Simulation summary

SnSb<sub>2</sub>Te<sub>4</sub>, neutral point defect V<sub>Sn</sub> in a sheet, 28-atom cell, chemical potentials of the pure elements by DFT (PBEsol) (remark: doubtful) -> energy of formation 1.39 eV
ordered Sc<sub>0.75</sub>In<sub>0.25</sub>N (R-3m), neutral point defect V<sub>Sc</sub> (site 2 of 2), 32-atom cell, chemical potentials of the pure elements by DFT (PBE) (remark: doubtful: it includes the strain energy of another functional's geometry) -> energy of formation 9.49 eV
BiTlNa<sub>6</sub> (R-3m), neutral point defect V<sub>Na</sub> (next to 1 Bi, 10 Na and 3 Tl), 32-atom cell, chemical potentials of the pure elements by PET-OMat-S (machine-learned potential) -> energy of formation 0.31 eV
Mo<sub>4</sub>Ti<sub>4</sub>C<sub>5</sub> (Cm), neutral point defect V<sub>Ti</sub> (site 1 of 3), 26-atom cell, chemical potentials of the pure elements by DFT (PBE) -> energy of formation 4.60 eV
Mo3IrO8 (R-3), neutral O interstitial, 24-atom cell, from the pure elements by DFT (PBE) -> energy of formation 1.18 eV
TiSiO<sub>4</sub> (titanium orthosilicate) (Cmmm), neutral point defect Ti<sub>Si</sub>, 24-atom cell, chemical potentials of the pure elements by SevenNet-0+D3(BJ) (machine-learned potential) -> energy of formation -0.53 eV
RuAl (ruthenium aluminide) (R-3m), neutral point defect V<sub>Ru</sub>, 32-atom supercell at +1% equibiaxial strain parallel to (111), Ru-rich growth conditions by DFT (PBEsol) -> energy of formation 1.72 eV
YGaO3 (R32), neutral Ga vacancy, 40-atom cell, from the pure elements by DFT (PBE) (remark: doubtful: it includes the strain energy of another functional's geometry) -> energy of formation 7.60 eV
BiIn<sub>7</sub> (P-6m2), neutral point defect V<sub>In</sub> (site 2 of 3), 24-site supercell, μ_In at the In-rich limit by PET-OMAD-S (machine-learned potential) -> energy of formation 0.35 eV
GeSiCSn (P3m1), neutral point defect Si<sub>Ge</sub>, 36-atom cell, chemical potentials of the pure elements by PET-OMAD-S (machine-learned potential) -> energy of formation -0.04 eV
ordered Sn<sub>0.125</sub>Si<sub>0.875</sub> (P-43m), neutral point defect V<sub>Si</sub> (next to 4 Si), 32-site supercell, μ_Si at the Si-rich limit by PW91 (remark: doubtful: it includes the strain energy of another functional's geometry) -> energy of formation 2.43 eV
ordered Hg<sub>0.8</sub>Zn<sub>0.2</sub>Te (Cm), neutral point defect V<sub>Te</sub> (site 2 of 5), 30-atom cell, chemical potentials of the pure elements by rSCAN (remark: doubtful: it includes the strain energy of another functional's geometry) -> energy of formation 1.72 eV
MoTaN<sub>2</sub> (P-3m1), neutral point defect V<sub>Mo</sub>, 36-atom cell, chemical potentials of the pure elements by BLYP (remark: doubtful: it includes the strain energy of another functional's geometry) -> energy of formation -0.34 eV
Rh<sub>3</sub>Pt<sub>5</sub> (I4/mmm), neutral point defect V<sub>Pt</sub> (next to 8 Pt and 4 Rh), 32-atom supercell at -0.5% equibiaxial strain parallel to (001), Rh-rich growth conditions by r2SCAN meta-GGA -> energy of formation 0.75 eV
WTaS<sub>4</sub> (P-6m2), neutral point defect Ta<sub>W</sub>, 24-atom cell, chemical potentials of the pure elements by r2SCAN+rVV10 (remark: doubtful: it includes the strain energy of another functional's geometry) -> energy of formation -0.87 eV
CaF2-type cobalt disilicide, neutral point defect N<sub>i</sub>, 24-site supercell, μ_Si at the Si-rich limit by DFT (PBEsol) (remark: doubtful) -> energy of formation 1.44 eV
AlTaO<sub>4</sub> (aluminum tantalate) (C2/m), neutral point defect Ta<sub>Al</sub>, 36-atom cell, chemical potentials of the pure elements by r2SCAN meta-GGA (remark: doubtful) -> energy of formation 3.46 eV
PtRh<sub>5</sub>B<sub>6</sub> (R32), neutral point defect B<sub>i</sub>, 24-atom cell, chemical potentials of the pure elements by PET-MAD-S 1.6 (machine-learned potential) -> energy of formation 2.70 eV
B2 AuZn, neutral point defect V<sub>Au</sub>, 32-site supercell, μ_Au at the Au-rich limit by SevenNet-0 (machine-learned potential) -> energy of formation 0.27 eV
Al10Sb5PAs4 (P1), neutral Al interstitial, 40-atom cell, from the pure elements by WC (remark: doubtful: it includes the strain energy of another functional's geometry) -> energy of formation 2.31 eV
HgCd<sub>5</sub>S<sub>6</sub> (Pm), neutral point defect V<sub>Cd</sub> (site 3 of 5), 24-atom cell, chemical potentials of the pure elements by DFT-LDA (remark: doubtful: it includes the strain energy of another functional's geometry) -> energy of formation 3.93 eV
ordered Ga<sub>0.8</sub>Al<sub>0.2</sub>As (R3m), neutral point defect Ga<sub>Al</sub>, 40-atom cell, chemical potentials of the pure elements by DFT (PBEsol) (remark: doubtful) -> energy of formation 0.25 eV
rhombohedral BiFeO3 (R3c), neutral Fe-on-Bi antisite, 30-atom cell, from the pure elements by DFT (PBE) -> energy of formation 1.04 eV
MoN (molybdenum mononitride) (P6<sub>3</sub>/mmc), neutral point defect V<sub>Mo</sub> (site 1 of 2), 32-site supercell, μ_Mo at the Mo-rich limit by DFT-LDA (remark: doubtful: it includes the strain energy of another functional's geometry) -> energy of formation 1.77 eV